| Crystal | System | Theory | Remark | C 1s core ionization energy (relative to the vacuum level of the surface with no adsorbate, calibrated using one experimental peak) [eV] |
|---|---|---|---|---|
| low-cristobalite SiO2 (101) facet terminated by single silanols at 4.9/nm² | C atom (in C4H11O2Si; bonded to 3 H and C; one of 2 alike) of the adsorbed product of the step O-Si(OEt)3* → O-SiH(OEt)2* + MeCH=O (earlier: Si(OEt)4 binds at O-H and loses OEt as EtOH), surface coverage 0.61 nm⁻² | PBEsol ΔSCF on r2SCAN+rVV10 geometries | its lab check passed, but had no case like this; the product may have lower forms | 290.54 |